DFT results

Calculations on Sr3MnN3 (P63/m) with r²SCAN yield a density of 4.47 g/cm³, a cohesive energy of 4.16 eV/atom and a states at Fermi level of 0.41 per eV per atom.
Calculations on Hg3BeTe2Cl4 (Cm) (no spin) with r2SCAN+rVV10 yield a density of 5.98 g/cm³ and a cohesive energy of 2.52 eV/atom.